Computed values

Q: What does r2SCAN+U give for VOBr (No. 59)?
A: The density is 4.32 g/cm³ and the energy above competing phases is -10 meV/atom.
Experiment gives it a density of 4.53 g/cm³ (X-ray density).